Simulation summary

PET-MAD-S 1.6+D3(BJ) (machine-learned potential) run on MgZnCd2F8 (#71) finished: highest zone-center phonon frequency of the computed cell = 509.1 cm-1, ΔE_mix vs. Cmmm MgCdF4 and Cmmm ZnCdF4 = 0.808 meV/atom
r²SCAN run on ordered GeS1.5Se0.5 (#1) finished: highest zone-center phonon frequency of the computed cell = 404.1 cm-1
PET-MAD-S 1.6+D3(BJ) (machine-learned potential) run on InGaPAs (#26) finished: highest zone-center phonon frequency of the computed cell = 352.7 cm-1
LDA run on InGa4P2Sb3 (#44) finished: highest zone-center phonon frequency of the computed cell = 354.4 cm-1, ΔE_mix vs. Imm2 In5P2Sb3 and Imm2 Ga5P2Sb3 = 13.82 meV/atom